DFT results

When Co₂Pt (P3̄m1) is calculated with PET-OMat-S (machine-learned potential), the volume per atom is 12.8 Å3/atom. When lithium zinc orthogermanate (I4̄2m) is calculated with GGA-PBEsol, the average electron effective mass is 0.37 m_e. When Lu₃NiGa₂Al₃ (P6̄2m) (on the lattice of Sc3NiGa2Al3) is calculated with r²SCAN, the N(E) within ~0.2 eV of EF is 0.240 states/eV per atom. When AuSbAs (P213) (at 2 GPa) is calculated with GGA-PBEsol, the volume per atom is 21.8 Å3/atom. We ran PBEsol+DMFT on Fe₆SiC₂F₆ (P3̄1m) (on the lattice of Ti6SiC2F6) and found that its largest long-lived d-shell local moment in the paramagnetic state is 3.151 μB and its largest instantaneous d-shell moment m_inst is 3.329 μB. We ran GGA-PBEsol on AgPd₂Zn (P4/mmm) (started as P4/mmm) and found that its frequency of the lowest Γ-point optical mode (negative values denote imaginary frequencies) is 114.8 cm^-1. When Zr₂CoSi₂ (C2/m) (+1.5% uniaxial strain along [001], other dimensions held) is calculated with GGA-PBEsol, the N(E) within ~0.2 eV of EF is 0.715 states/eV per atom, the elastic strain energy is 3.203 meV atom⁻¹ and the uniaxial normal stress (compression negative) is 4.319 GPa. When Pb₃HgZn₃S₇ (R3m) (on the lattice of Cd3HgZn3S7) is calculated with r²SCAN, the theoretical E_gap is 0.94 eV.